## W(110) (Im3̄m) on a hexagonal YSF(0001) substrate
r2SCAN+rVV10 results
shortest distance across the interface: 2.13 Å
interfacial dipole energy: 0.250 eV

## tetragonal NdOBr(001) on a hexagonal MoSe₂(0001) substrate
r2SCAN+rVV10 results
ideal work of separation (W_sep): 0.249 J m-2
shortest distance across the interface: 3.74 Å
interfacial dipole energy: -0.0975 eV

## cubic BaMoO₃(111)/rhombohedral MgPdF₆(0001) Schottky contact
r2SCAN+rVV10 with HSE06 band edges results
remark: this method failed a lab check: a barrier's change between two metals on one substrate
n-type Schottky barrier height: 0.595 eV
p-type Schottky barrier height: 3.64 eV

## rhombohedral MoS₂(0001) on a trigonal SnSe₂(0001) substrate
r2SCAN+rVV10 results
ideal work of separation (W_sep): 0.263 J m-2
shortest distance across the interface: 3.47 Å
interfacial dipole energy: 0.0156 eV

## Mn₂Ga₂S₅ bilayer
r2SCAN+rVV10 results
normal stiffness: 44.1 GPa/nm
interlayer shear stiffness: 12.3 GPa/nm
interlayer gap measured between outermost atom centers: 3.17 Å

## film of orthorhombic LiC(101) on hexagonal MoSe₂(0001)
r2SCAN+rVV10 with HSE06 band edges results
VBM of LiC relative to MoSe₂: -1.13 eV
CBM of LiC relative to MoSe₂: 2.11 eV

## orthorhombic Pt₂Ge₃(100) on a cubic YH₂(110) substrate
r2SCAN+rVV10 results
ideal work of separation (W_sep): 2.35 J m-2
shortest distance across the interface: 1.72 Å
contact potential difference Φ(Pt₂Ge₃) − Φ(YH₂): 2.85 eV

## rhombohedral Bi₂Te₂Se(0001) on an orthorhombic ZrO₂(100) substrate
r2SCAN+rVV10 results
ideal work of separation (W_sep): 0.327 J m-2
shortest distance across the interface: 3.18 Å
interfacial dipole energy: -0.488 eV

## InOCl on SnS2
r2SCAN+rVV10 with HSE06 band edges results
CBM of InOCl relative to SnS₂: 0.472 eV

## I-42d AgAlTe2(101) on R-3m Ca2PI(0001)
r2SCAN+rVV10 results
ideal work of separation (W_sep): 0.360 J m-2
shortest distance across the interface: 2.64 Å
interfacial dipole energy: 0.496 eV

## Fd-3m CoCr2O4(100) on C2/m Ga2O3(100)
r2SCAN+rVV10 results
ideal work of separation (W_sep): 1.08 J m-2
shortest distance across the interface: 1.94 Å
interfacial dipole energy: 0.376 eV

## interface of AlP with InₓGa₁₋ₓP (x = 0.25) (substrate: Al₀.₁₂₅Ga₀.₈₇₅P(001))
HSE06+SOC results
CBM of In₀.₂₅Ga₀.₇₅P relative to AlP: 0.524 eV
VBM of AlP relative to In₀.₂₅Ga₀.₇₅P: -0.704 eV
computed bandgap of AlP: 2.21 eV
computed bandgap of In₀.₂₅Ga₀.₇₅P: 2.03 eV

## film of tetragonal AgInSe₂(101) on tetragonal InGaSb₂(100) [zincblende (110)]
r2SCAN+rVV10 with HSE06 band edges results
VBM of AgInSe₂ relative to InGaSb₂: -0.943 eV
CBM of AgInSe₂ relative to InGaSb₂: -0.173 eV

## R-3m Bi2Te2Se(0001) on P63/m Si3N4(10-10)
r2SCAN+rVV10 with HSE06 band edges results
VBM of Bi₂Te₂Se relative to Si₃N₄: 1.27 eV
CBM of Bi₂Te₂Se relative to Si₃N₄: -4.23 eV

## R-3m PtTe(0001) on Pn-3m SiC2N4(100)
r2SCAN+rVV10 results
remark: this method failed a lab check: work of separation
ideal work of separation (W_sep): 0.426 J m-2

## Rh2Ge on Ge(001)
r2SCAN with HSE06 band edges results
n-type Schottky barrier height: 0.669 eV
p-type Schottky barrier height: -0.0163 eV